DFT results

Formula & Space group & Case & Method & Result \\
\hline
Sc$_{2}$CS & R$\bar{3}$m & - & LDA & near-Fermi-level density of states (DOS, window half-width ≈ 0.2 eV) 0.082 states/eV per atom \\
Cd$_{2}$Pb$_{2}$BiAs$_{3}$ & C2 & - & PBEsol & near-Fermi-level density of states (DOS, window half-width ≈ 0.2 eV) 0.117 states/eV per atom; G$_{H}$ 14.51 GPa; E$_{Hill}$ 38.73 GPa; Hill-averaged Poisson ratio 0.334; longitudinal wave velocity of the polycrystalline aggregate 2.924 km s⁻¹; isotropic aggregate V$_{S}$ 1.459 km s⁻¹ \\
Mn$_{2}$OSe & P3m1 & at 1 GPa & N12 & near-Fermi-level density of states (DOS, window half-width ≈ 0.2 eV) 0.562 states/eV per atom; mean Fermi speed 2.424 10⁵ m/s; spin polarisation of the electronic states near the Fermi level 24.07 %; largest atomic spin magnetic moment 2.269 Bohr magnetons \\
Nb$_{5}$Cr & Cmmm & -1.2% biaxial strain in the (010) plane & HSE06 & near-Fermi-level density of states (DOS, window half-width ≈ 0.2 eV) 0.967 states/eV per atom; strain-induced change in total energy 2.286 meV atom⁻¹; mean biaxial stress (tension positive) -1.956 GPa \\
MgCu4Sn & F-43m & +1% biaxial strain in the (001) plane & r2SCAN+rVV10 & near-Fermi-level density of states (DOS, window half-width ≈ 0.2 eV) 0.144 states/eV per atom; strain-induced change in total energy 1.854 meV atom⁻¹; mean biaxial stress (tension positive) 2.061 GPa \\
Ca$_{2}$Cu$_{2}$AsSb & P$\bar{6}$m2 & -1.2% biaxial strain in the (10-10) plane & PBEsol & near-Fermi-level density of states (DOS, window half-width ≈ 0.2 eV) 0.180 states/eV per atom; strain-induced change in total energy 2.338 meV atom⁻¹; mean biaxial stress (tension positive) -1.530 GPa \\
Ba$_{2}$CaNbO$_{6}$ & C2/m & -1.5% uniaxial strain along [100] & MS-PBEl & near-Fermi-level density of states (DOS, window half-width ≈ 0.2 eV) 0.914 states/eV per atom \\
ZrNb$_{3}$C$_{2}$P$_{2}$ & P3m1 & on the lattice of TiNb3C2P2 & PBEsol & near-Fermi-level density of states (DOS, window half-width ≈ 0.2 eV) 0.233 states/eV per atom \\
vanadium(III) fluoride (VF$_{3}$) & Pm$\bar{3}$m & - & r2SCAN+SOC & near-Fermi-level density of states (DOS, window half-width ≈ 0.2 eV) 0.744 states/eV per atom; largest atomic spin magnetic moment 1.888 Bohr magnetons; largest orbital moment magnitude on any atom 0.049 Bohr magnetons \\
Sr$_{2}$Pd$_{3}$Ge & R$\bar{3}$m & - & HSE06 & near-Fermi-level density of states (DOS, window half-width ≈ 0.2 eV) 0.334 states/eV per atom \\
3R-NbS2 & R3m & - & OFR2 & near-Fermi-level density of states (DOS, window half-width ≈ 0.2 eV) 0.956 states/eV per atom; mean Fermi speed 2.127 10⁵ m/s \\
La$_{7}$Tl & Fm$\bar{3}$m & - & HSE06 & near-Fermi-level density of states (DOS, window half-width ≈ 0.2 eV) 1.057 states/eV per atom \\
Ir$_{2}$CuAl$_{4}$ & R$\bar{3}$m & +0.75% shear strain between [1-100] and [11-20] & HISS & near-Fermi-level density of states (DOS, window half-width ≈ 0.2 eV) 0.150 states/eV per atom; strain-induced change in total energy 0.257 meV atom⁻¹; shearing stress (τ) 0.743 GPa \\
ordered Mg$_{0.2}$Zn$_{0.8}$ & I4/m & - & HSE06 & near-Fermi-level density of states (DOS, window half-width ≈ 0.2 eV) 0.268 states/eV per atom \\
Nb4Ni & Fmmm & - & optB86b-vdW & near-Fermi-level density of states (DOS, window half-width ≈ 0.2 eV) 1.010 states/eV per atom \\
CaCdMgSi$_{2}$ & I$\bar{4}$m2 & - & TPSS & near-Fermi-level density of states (DOS, window half-width ≈ 0.2 eV) 0.406 states/eV per atom \\